DFT results

formula, symmetry, system, functional, remark, result
"gallium zinc oxide (amorphous, 1 Ga per 2 Zn)", -, "O atom (neighbours Ga at 1.80 Å (which has 4 O), Zn at 1.88 Å (4 O), Zn at 2.03 Å (5 O); 2.35 Å from the defect) at interstitial H (charge -1; as H on metal; nearest metals Ga at 1.6 Å, Zn at 1.7 Å, Zn at 2.8 Å, Ga at 3.1 Å and Zn at 3.4 Å)", r2SCAN ΔSCF, "not checked against measurements; a learned potential made the glass; usually not the lowest form at this charge; includes a lasting rearrangement of the glass; without the cell's charged background, about 0.2 eV higher per unit of positive charge", O 1s binding energy relative to the average for oxygen in the defect-free film -0.58 eV
amorphous In-Ga-Zn-O (In:Ga:Zn = 2:1:2), -, O atom (of those within 4 Å) whose 1s level changes most at an O vacancy (charge +2), HSE06 ΔSCF on r2SCAN geometries, "not checked against measurements; a learned potential made the glass; without the cell's charged background, about 0.2 eV higher per unit of positive charge; some sites include a lasting rearrangement of the glass", "average O 1s chemical shift from the mean oxygen binding energy in the defect-free film (31 sites) 0.39 eV; minimum ΔE_B(O 1s) over 31 sites, referenced to the mean for O in the defect-free film -0.76 eV; maximum ΔE_B(O 1s) over 31 sites, referenced to the mean for O in the defect-free film 1.15 eV; O 1s core-level shift (CLS) from the mean O 1s binding energy of the defect-free film, averaged over the 3 sites with 2 In and 1 Ga nearest neighbours 0.46 eV; mean O 1s core-level binding-energy shift over the 5 sites bonded to 2 In, 1 Ga and 1 Zn (relative to the O mean in the defect-free film) 0.57 eV; O 1s core-level shift (CLS) from the mean O 1s binding energy of the defect-free film, averaged over the 3 sites with 2 In and 2 Zn nearest neighbours -0.06 eV"
amorphous In-Ga-Zn oxide (In:Ga:Zn = 1:3:6), -, "O atom (neighbours Ga at 1.86 Å (which has 4 O), Zn at 1.97 Å (5 O), Zn at 2.03 Å (4 O), Zn at 2.07 Å (4 O)), defect-free, quenched sample 6", HSE06 ΔSCF on r2SCAN geometries, not checked against measurements; a learned potential made the glass, O 1s binding energy relative to the average for oxygen in the defect-free film 0.01 eV
"indium zinc oxide (amorphous, 1 In per 5 Zn)", -, "O atom (of a hydroxyl; neighbours Zn at 1.93 Å (which has 4 O), Zn at 1.97 Å (4 O); H at 0.982 Å; 0.98 Å from the defect) at interstitial H (charge +1; as a hydroxyl; nearest metals Zn at 2.4 Å, Zn at 2.6 Å, Zn at 2.6 Å, Zn at 2.8 Å and Zn at 2.9 Å)", LAK ΔSCF on r2SCAN geometries, "a learned potential made the glass; includes a lasting rearrangement of the glass; without the cell's charged background, about 0.2 eV higher per unit of positive charge", O 1s binding energy relative to the average for oxygen in the defect-free film 0.90 eV
amorphous In2O3, -, "O atom (of a hydroxyl; neighbours In at 2.23 Å (which has 5 O), In at 2.27 Å (6 O), In at 2.42 Å (6 O); H at 0.993 Å; 0.99 Å from the defect) at interstitial H (charge -1; as a hydroxyl; nearest metals In at 2.6 Å, In at 2.7 Å, In at 2.7 Å, In at 2.8 Å and In at 2.9 Å)", LAK ΔSCF on r2SCAN geometries, "a learned potential made the glass; it may ionize in a larger cell; metals trap two of the electrons, and in HSE06 such forms are almost never as stable as charge +1; includes a lasting rearrangement of the glass; without the cell's charged background, about 0.2 eV higher per unit of positive charge", O 1s binding energy relative to the average for oxygen in the defect-free film 0.73 eV
"indium gallium oxide (amorphous, 2 In per 1 Ga)", -, "O atom (neighbours Ga at 1.96 Å (which has 5 O), In at 2.08 Å (6 O), In at 2.08 Å (5 O); 2.61 Å from the defect) at an O vacancy holding one H (charge +1; as H on metal; the missing O was bonded to 4 In; nearest metals In at 2.2 Å, In at 2.2 Å, In at 2.4 Å, In at 2.6 Å and In at 3.6 Å)", r2SCAN ΔSCF, "not checked against measurements; a learned potential made the glass; without the cell's charged background, about 0.2 eV higher per unit of positive charge", O 1s binding energy relative to the average for oxygen in the defect-free film -0.42 eV
alpha-Al2O3, -, "Zr at the Al position neighboring Hf at the Al position, charge 0, atom: O with 2 Al at 1.83 to 1.84 Å, 1 Hf at 2.15 Å and 1 Zr at 2.19 Å, 2.1 Å from the defect", PBEsol ΔSCF on r2SCAN geometries, such values missed their lab check, O 1s core-level shift relative to the perfect crystal -0.35 eV
a-SiO2 on a-InGaZnO4, -, "O atom (bonded to 1 Ga at 1.89 Å, 1 W at 1.90 Å and 1 In at 2.22 Å; bonded to the added W; 6.3 Å into the amorphous InGaZnO4 from the other interface) at W on Ga's site with added H (charge +3; spin moment 1 μB; 6.8 Å into the amorphous InGaZnO4 from the interface) in a stack", HSE06 ΔSCF, atoms' shifts narrowly missed their lab check; one small model of the interface; the mean of any spin-split line; includes a wider rearrangement of the stack; an unsure alignment, "O 1s BE shift (reference: mean peak position inside the amorphous InGaZnO4, defect absent) 1.48 eV"
W(110)/a-Al2O3/W(110) stack with 6.2 extra O atoms per nm², -, O atom (bonded to 1 Al at 1.84 Å and 3 W at 2.10 to 2.21 Å; 3.3 Å from the defect's centre; 1.3 Å outside the electrode's outer plane) at an O vacancy (1.4 Å outside the electrode's outer plane) in a stack, r2SCAN ΔSCF, "atoms' shifts narrowly missed their lab check; one small model of the interface; the stack has a lower, rebuilt form", "ΔBE (O 1s, same atom, with defect minus without) 0.08 eV"
clean β-Ga2O3(010) slab, -, "O atom (bonded to Mo) of intact adsorbed MoO2Cl2, coverage 0.73 per nm²", r2SCAN ΔSCF on r2SCAN+rVV10 geometries, "not checked against measurements; the surface is metastable, as it has a lower form; at best metastable, as a reacted form is lower; less sure, as electrons probably drifted into a level that the hole pulls down", "O 1s binding energy shift relative to O bonded to Mo in gas-phase MoO2Cl2 -1.48 eV; electronic relaxation part of the oxygen 1s XPS shift, referenced to O attached to Mo in MoO2Cl2 vapour -1.57 eV"
amorphous In-Ga-Zn-O (In:Ga:Zn = 3:2:1), -, "O atom (neighbours Zn at 2.08 Å (which has 4 O), In at 2.15 Å (6 O), In at 2.18 Å (6 O), In at 2.23 Å (6 O); 2.7 Å from the defect) at an O vacancy (charge +2; the missing O was bonded to 1 Ga and 3 Zn; nearest metals Zn at 2.4 Å, Zn at 2.5 Å, Zn at 2.6 Å, Ga at 2.7 Å and In at 3.1 Å)", LAK ΔSCF on r2SCAN geometries, "not checked against measurements; a learned potential made the glass; without the cell's charged background, about 0.2 eV higher per unit of positive charge", O 1s binding energy relative to the average for oxygen in the defect-free film -0.12 eV
TiN(001)–amorphous ZrO2–TiN(001) junction with O added at an areal density of 5.2 nm⁻², -, O atom (bonded to 1 Ti at 1.97 Å and 2 Zr at 2.09 to 2.10 Å; 0.4 Å from the defect's centre; 2.0 Å into the amorphous ZrO2 from the electrode's outer plane) at an O vacancy (2.0 Å into the amorphous ZrO2 from the electrode's outer plane) in a stack, r2SCAN ΔSCF, atoms' shifts narrowly missed their lab check; one small model of the interface; includes a wider rearrangement of the stack; atoms move off their sites; the defect has rebonded away from its first site; the shift's zero is unsure by a few tenths of an eV, O 1s core-level shift relative to the mean binding energy 3 to 5.5 Å from the metal in defect-free amorphous ZrO2 0.43 eV
"indium gallium oxide (amorphous, 1 In per 1 Ga)", -, "O atom (neighbours Ga at 1.82 Å (which has 4 O), In at 2.07 Å (5 O), In at 2.09 Å (6 O)), defect-free, quenched sample 7", r2SCAN ΔSCF, not checked against measurements; a learned potential made the glass, O 1s binding energy relative to the average for oxygen in the defect-free film 0.09 eV
a-Al2O3 on a-InGaZn4O7, -, O atom (bonded to 3 Al at 1.88 to 1.95 Å and 1 Zn at 2.22 Å; 5.1 Å from the defect's centre; 0.6 Å into the amorphous Al2O3 from the interface) at an O vacancy (charge 0; 1.0 Å into the amorphous InGaZn4O7 from the interface) in a stack, PBEsol ΔSCF on HSE06 geometries, atoms' shifts narrowly missed their lab check; one small model of the interface; includes a wider rearrangement of the stack; atoms move off their sites, "O 1s BE shift (reference: mean peak position inside the amorphous Al2O3, defect absent) 1.40 eV; initial-state term of the O 1s XPS chemical shift, measured from the mean peak position within the amorphous Al2O3 layer of the model without the defect 1.89 eV; ΔBE(O 1s), final-state component, w.r.t. avg. BE inside defect-free a-Al2O3 -0.49 eV"
amorphous In-Ga-Zn oxide (In:Ga:Zn = 4:2:3), -, "O atom (neighbours Zn at 1.96 Å (which has 3 O), Zn at 2.00 Å (4 O), In at 2.16 Å (5 O), In at 2.20 Å (4 O); 2.58 Å from the defect) at an O vacancy (charge 0; the missing O was bonded to 2 In and 1 Zn; nearest metals In at 1.8 Å, Zn at 2.0 Å, In at 2.1 Å, In at 3.5 Å and Ga at 3.5 Å)", r2SCAN ΔSCF, not checked against measurements; a learned potential made the glass, O 1s binding energy relative to the average for oxygen in the defect-free film 0.26 eV
amorphous In-Ga-Zn-O (In:Ga:Zn = 1:4:1), -, "O atom (of a hydroxyl; neighbours Zn at 1.92 Å (which has 3 O), Zn at 2.06 Å (4 O), Ga at 2.22 Å (6 O); H at 0.968 Å; 0.97 Å from the defect) at an O vacancy holding two H (charge +2; as one H on metal and a hydroxyl; the missing O was bonded to 1 In, 1 Ga and 2 Zn; nearest metals Zn at 1.9 Å, Zn at 2.0 Å, Ga at 2.2 Å, In at 2.4 Å and Ga at 3.5 Å)", HSE06 ΔSCF on r2SCAN geometries, "a learned potential made the glass; the structure isn't a minimum in HSE06; without the cell's charged background, about 0.2 eV higher per unit of positive charge", O 1s binding energy relative to the average for oxygen in the defect-free film 1.53 eV
Si(001) with an overlayer of HfO2, -, O atom (bonded to 2 Si at 1.72 to 1.77 Å and 1 Hf at 2.49 Å; 2.3 Å from the defect's centre; 0.6 Å into the amorphous HfO2 from the interface) at an O vacancy (charge 0; 1.0 Å into the amorphous HfO2 from the interface) in a stack, r2SCAN ΔSCF on HSE06 geometries, atoms' shifts narrowly missed their lab check; one small model of the interface, "O 1s BE shift (reference: mean peak position inside the amorphous HfO2, defect absent) 1.28 eV"
amorphous In-Ga-Zn-O (In:Ga:Zn = 5:1:3), -, "O atom (neighbours Zn at 1.89 Å (which has 4 O), Zn at 2.01 Å (4 O), Zn at 2.02 Å (4 O), In at 2.31 Å (5 O); 3.3 Å from the defect) at an O vacancy (charge +2; the missing O was bonded to 2 In and 2 Zn; nearest metals In at 2.1 Å, Zn at 2.4 Å, In at 2.5 Å, Zn at 2.7 Å and Zn at 2.9 Å)", r2SCAN ΔSCF, "not checked against measurements; a learned potential made the glass; includes a lasting rearrangement of the glass; without the cell's charged background, about 0.2 eV higher per unit of positive charge", O 1s binding energy relative to the average for oxygen in the defect-free film -0.24 eV
HfO2 (amorphous) on WS2 (monolayer), -, O atom (bonded to 4 Hf at 2.11 to 2.34 Å; 2.4 Å from the defect's centre; 4.7 Å into the amorphous HfO2 from the interface) at an O vacancy (charge +2; 5.2 Å into the amorphous HfO2 from the interface) in a stack, PBEsol ΔSCF on HSE06+D3(BJ) geometries, atoms' shifts narrowly missed their lab check; one small model of the interface; includes a wider rearrangement of the stack, "O 1s BE shift (reference: mean peak position inside the amorphous HfO2, defect absent) 1.14 eV; initial-state term of the O 1s XPS chemical shift, measured from the mean peak position within the amorphous HfO2 layer of the model without the defect 1.18 eV; ΔBE(O 1s), final-state component, w.r.t. avg. BE inside defect-free a-HfO2 -0.04 eV"
"indium gallium oxide (amorphous, 1 In per 5 Ga)", -, "O atom (neighbours Ga at 1.82 Å (which has 5 O), Ga at 1.89 Å (5 O), Ga at 1.92 Å (5 O)), defect-free, quenched sample 7", HSE06 ΔSCF on r2SCAN geometries, not checked against measurements; a learned potential made the glass, O 1s binding energy relative to the average for oxygen in the defect-free film -0.41 eV
a-HfO2 on a-InGaZn4O7, -, "O atom (bonded to 1 H at 1.00 Å, 1 Zn at 1.99 Å and 1 In at 2.08 Å; bonded to the added H; 2.1 Å into the amorphous InGaZn4O7 from the interface) at N on O's site with added H (charge +6; 4.0 Å into the amorphous InGaZn4O7 from the interface) in a stack", r2SCAN ΔSCF on HSE06 geometries, atoms' shifts narrowly missed their lab check; one small model of the interface; includes a wider rearrangement of the stack; an unsure alignment; atoms move off their sites, "O 1s BE shift (reference: mean peak position inside the amorphous InGaZn4O7, defect absent) 1.42 eV"
monoclinic ZrO2, "P2_1/c, monoclinic", "Si at the Zr position neighboring Nb at the Zr position, charge +1, atom: O with 1 Si at 1.69 Å and 3 Zr at 2.41 to 2.84 Å, 1.7 Å from the defect", r2SCAN ΔSCF, such values missed their lab check, ΔE_B(O 1s) relative to the same site in the perfect lattice 0.58 eV; O 1s core-level binding energy shift relative to the average over O sites in the perfect crystal 0.80 eV; O 1s initial-state CLS vs. the equivalent site in defect-free bulk 0.32 eV; final-state term of the O 1s CLS (referenced to the equivalent site in the defect-free bulk) 0.26 eV
a-Al2O3 on a-SiO2, -, O atom (bonded to 1 Si at 1.70 Å and 2 Al at 1.85 to 1.94 Å; 4.7 Å from the defect's centre; 0.8 Å into the amorphous Al2O3 from the interface) at an O vacancy (charge +2; 2.6 Å into the amorphous Al2O3 from the interface) in a stack, r2SCAN ΔSCF on HSE06 geometries, atoms' shifts narrowly missed their lab check; one small model of the interface, "ΔBE (O 1s, same atom, with defect minus without) 2.81 eV"
Hf0.5Zr0.5O2 on Si(001) with an interfacial SiO2 layer, -, "O atom (bonded to 1 H at 0.97 Å, 1 Si at 1.68 Å and 1 Zr at 2.36 Å; bonded to the added H; 0.3 Å into the amorphous Hf0.5Zr0.5O2 from the SiO2/Hf0.5Zr0.5O2 interface nearest the channel's lower face) at interstitial H (charge +1; 1.0 Å into the amorphous Hf0.5Zr0.5O2 from the SiO2/Hf0.5Zr0.5O2 interface nearest the channel's lower face) in a stack", HSE06 ΔSCF, atoms' shifts narrowly missed their lab check; one small model of the interface; includes this model's interface dipole, "ΔBE of O 1s (reference: mean line inside the a-SiO2 on top of the channel, defect absent) 2.19 eV"
HfO2/SiO2 on Si(001), -, O atom (bonded to 2 Si at 1.62 to 1.70 Å and 1 Hf at 2.42 Å; 2.5 Å from the defect's centre; 0.9 Å into the amorphous SiO2 from the SiO2/HfO2 interface nearest the channel's upper face) at an O vacancy (charge 0; 1.6 Å into the amorphous SiO2 from the SiO2/HfO2 interface nearest the channel's upper face) in a stack, PBEsol ΔSCF on HSE06 geometries, atoms' shifts narrowly missed their lab check; one small model of the interface, "ΔBE (O 1s, same atom, with defect minus without) 1.89 eV; ΔE_B^initial(O 1s) vs. the same atom without the defect 1.84 eV; O 1s ΔBE, final-state part (with defect minus without, same atom) 0.05 eV"
"indium zinc oxide (amorphous, 1 In per 2 Zn)", -, "O atom (neighbours Zn at 2.00 Å (which has 4 O), Zn at 2.05 Å (4 O), In at 2.20 Å (6 O), In at 2.22 Å (5 O)), defect-free, quenched sample 7", LAK ΔSCF on r2SCAN geometries, not checked against measurements; a learned potential made the glass, O 1s binding energy relative to the average for oxygen in the defect-free film -0.22 eV
pristine monoclinic HfO2(-111), -, "O atom (in C12H10Co2O6; bonded to C, and to Hf of the surface; O-C 1.17 Å, O-surface Hf 2.55 Å; one of 2 alike) of reacted dicobalt hexacarbonyl tert-butylacetylene (rearranged), coverage 0.76 per nm²", HSE06 ΔSCF on r2SCAN+rVV10 geometries, "not checked against measurements; other products may be lower; less sure, as electrons probably drifted into a level that the hole pulls down", core-level O 1s binding-energy shift (relative to O bonded to C in gaseous CCTBA) -0.69 eV
a-HfO2 on a-InGaZnO4, -, O atom (bonded to 1 H at 1.00 Å and 2 Ga at 1.89 to 1.95 Å; bonded to the added H; 3.3 Å into the amorphous InGaZnO4 from the interface) at interstitial H (charge +1; 4.0 Å into the amorphous InGaZnO4 from the interface) in a stack, PBEsol ΔSCF on HSE06 geometries, atoms' shifts narrowly missed their lab check; one small model of the interface, "O 1s BE shift (reference: mean peak position inside the amorphous InGaZnO4, defect absent) 1.32 eV; initial-state term of the O 1s XPS chemical shift, measured from the mean peak position within the amorphous InGaZnO4 layer of the model without the defect 0.63 eV; ΔBE(O 1s), final-state component, w.r.t. avg. BE inside defect-free a-InGaZnO4 0.69 eV"
a-HfO2 on a-In3GaZn2O8, -, O atom (bonded to 3 Hf at 2.03 to 2.14 Å; 2.7 Å from the defect's centre; 4.0 Å into the amorphous HfO2 from the interface) at interstitial O (charge -2; 2.7 Å into the amorphous HfO2 from the interface) in a stack, HSE06 ΔSCF, atoms' shifts narrowly missed their lab check; one small model of the interface; includes a wider rearrangement of the stack; atoms move off their sites, "ΔBE (O 1s, same atom, with defect minus without) -1.03 eV"
Al2O3/Al0.25Ga0.75N(0001) interface, -, O atom (bonded to 2 Al at 1.76 to 1.79 Å and 1 Ga at 2.06 Å; 2.5 Å from the defect's centre; 1.1 Å into the amorphous Al2O3 from the interface at the Ga face (0001) of Al0.25Ga0.75N) at an O vacancy (charge +2; 3.0 Å into the amorphous Al2O3 from the interface at the Ga face (0001) of Al0.25Ga0.75N) in a stack, r2SCAN ΔSCF on HSE06 geometries, atoms' shifts narrowly missed their lab check; one small model of the interface; the glass has partly ordered, "ΔBE (O 1s, same atom, with defect minus without) 1.54 eV"
Si(001) with an overlayer of Si4O5N2, -, O atom (bonded to 2 Si at 1.63 to 1.65 Å with an angle of 168°; 5.4 Å from the defect's centre; 0.5 Å into the amorphous Si4O5N2 from the interface) at an N vacancy (charge -1; 1.6 Å into the amorphous Si4O5N2 from the interface) in a stack, HSE06 ΔSCF, atoms' shifts narrowly missed their lab check; one small model of the interface, "O 1s BE shift (reference: mean peak position inside the amorphous Si4O5N2, defect absent) -1.18 eV"
hexagonal La2O3, P-3m1, "Zr on La's site next to a vacancy of La, charge -2, atom: O with 3 La at 2.29 to 2.33 Å, 2.5 Å from the defect", PBEsol ΔSCF on r2SCAN geometries, such values missed their lab check, ΔE_B(O 1s) relative to the same site in the perfect lattice -0.60 eV; O 1s core-level binding energy shift relative to the average over O sites in the perfect crystal -0.47 eV